First-principles data

Crystal & System & Theory & Remark & Result \\
\hline
Si(110) with every top Si atom bearing a single H & etch step (*Si)(*SiH)2SiCl + Cl(g) → (*SiH)2SiCl2 + *Si• (Cl• breaking the Si-Si back bond), 1.25 nm² surface cell & r²SCAN+rVV10 & without the halogen atom's spin-orbit coupling & ZPVE correction to ΔE$_{rxn}$ (product relative to separated reactants) 0.03 eV \\
non-crystalline HfO$_{2}$ with 6.7 surface OH groups per square nanometer & dicarbonyl(cyclopentadienyl)(ethyl)ruthenium adsorbed, 1.19 nm² supercell & transition-state theory on HSE06-D3(BJ)//r²SCAN+rVV10 & not checked against measurements; one patch of a glass that a learned potential made & Arrhenius E$_{a}$ for molecular desorption at 250 °C 1.15 eV; decadic logarithm of the molecular desorption rate constant in s⁻¹ at 150 °C 4.5; decadic logarithm of the molecular desorption rate constant in s⁻¹ at 250 °C 7.2; decadic logarithm of the molecular desorption rate constant in s⁻¹ at 350 °C 8.9; decadic logarithm of the molecular desorption rate constant in s⁻¹ at 450 °C 10.2 \\